PtGe2 in Pnnm, #58, dilute-limit Cd incorporation / DFT-r2SCAN / solution energy of Cd on the Ge site 0.75 eV / enthalpy of solution of Cd substituting for Ge at the solubility limit 0.83 eV / Cd_Ge defect relaxation volume ΔV_rel 7.5 Å3 / Cd_Ge–vacancy binding energy 0.85 eV